Calculated properties

1. Na2SrPuBr8 (P2/m, no. 10): r²SCAN+U ⟨V_Bader⟩(Na) 10.2 Å³, ⟨V_Bader⟩(Sr) 20.2 Å³, ⟨V_Bader⟩(Pu) 19.4 Å³, ⟨V_Bader⟩(Br) 43.8 Å³
2. TaWRh6 (P4/mmm, no. 123): r2SCAN meta-GGA ⟨V_Bader⟩(Ta) 12.2 Å³, ⟨V_Bader⟩(W) 13.2 Å³, ⟨V_Bader⟩(Rh) 14.8 Å³
3. BeSe (P4/nmm): r²SCAN+rVV10 ⟨V_Bader⟩(Be) 2.2 Å³, ⟨V_Bader⟩(Se) 35.1 Å³
4. C12H13N3O3 (P-1, no. 2): r²SCAN+rVV10 ⟨V_Bader⟩(C) 9.7 Å³, ⟨V_Bader⟩(H) 4.5 Å³, ⟨V_Bader⟩(O) 18.5 Å³, ⟨V_Bader⟩(N) 12.8 Å³
5. FeUO4 (Pca21, no. 29): r²SCAN+U ⟨V_Bader⟩(Fe) 9.2 Å³, ⟨V_Bader⟩(U) 14.5 Å³, ⟨V_Bader⟩(O) 13.2 Å³
6. Zr4AuC3 (P63/mmc): r2SCAN meta-GGA ⟨V_Bader⟩(Zr) 12.4 Å³, ⟨V_Bader⟩(Au) 26.4 Å³, ⟨V_Bader⟩(C) 14.8 Å³
7. TaNi4Ag (F-43m): r2SCAN meta-GGA ⟨V_Bader⟩(Ta) 13.6 Å³, ⟨V_Bader⟩(Ni) 11.3 Å³, ⟨V_Bader⟩(Ag) 15.3 Å³
8. LaYGe2 (Pmc21): r2SCAN meta-GGA ⟨V_Bader⟩(La) 24.2 Å³, ⟨V_Bader⟩(Y) 18.6 Å³, ⟨V_Bader⟩(Ge) 28.5 Å³